We ran optB86b-vdW on BaMn₂Sn₂ (#139) and found that its density of states within about 0.2 eV of the Fermi energy is 0.418 states/eV per atom and its highest spin moment of any atom is 3.442 μ_B.
When TaCo4Al5 (P4/mmm) is calculated with HISS, the min. optical phonon freq. at Γ (imag. as negative) is 82.70 cm⁻¹.
When U₂Nb (#191) is calculated with HSE, the formation energy is 0.0 eV atom⁻¹.
When ordered WS₁.₇₅Te₀.₂₅ (#156) is calculated with rVV10, the C33 is 57.49 GPa, the C44 is 14.44 GPa and the polycrystalline Poisson's ratio ν (Hill average) is 0.231.
We ran GGA-PBEsol on Nb₅WC₃N₃ (#156) (-0.75% biaxial strain in the (10-10) plane) and found that its density of states within about 0.4 eV of the Fermi energy is 0.376 states/eV per atom, its energy difference ΔE with respect to the unstrained lattice is 2.810 meV per atom and its mean in-plane normal stress in the tension-positive convention is -5.469 GPa.
We ran HSE12s on Hf2MnCdC (P4/mmm) and found that its calculated bandgap energy is 0.0 eV.
When In₃GaNAs₃ (#160) is calculated with MACE-MPA-0 (machine-learned potential), the volume is 25 Å3/atom.
We ran MACE-MPA-0 (machine-learned potential) on MgBAsO₅ (#152) and found that its min. optical phonon freq. at Γ (imag. as negative) is -124.2 cm⁻¹.
We ran RS-DDH on CaSnTeO₆ (#149) (+2% uniaxial strain along [1-100]) and found that its calculated bandgap energy is 5.6 eV.
When ordered Cd₀.₃₇₅Mg₀.₆₂₅S₀.₅Se₀.₅ (#156) is calculated with GGA-PBEsol, the formation energy is -1.0 eV atom⁻¹.
We ran r²SCAN on NbV2Si (Ama2) and found that its volume is 14 Å3/atom.
We ran r²SCAN on ordered Hf₀.₅Ti₀.₅As₀.₅Sb₀.₅ (#156) (P3m1 order with 38% unlike pairs) and found that its density of states within about 0.4 eV of the Fermi energy is 0.476 states/eV per atom and its energy relative to the ordered P63mc structure is -107.0 meV per atom.